First-principles data

r2SCAN gives Hf vacancy (V_Hf) in amorphous Hf41Si11N48 (mean over sites) (remark: not checked against measurements; a learned potential made the glass; sites were chosen for an easy hop of the host's atom) a barrier for a neighbouring Hf atom to hop in of 1.81 eV.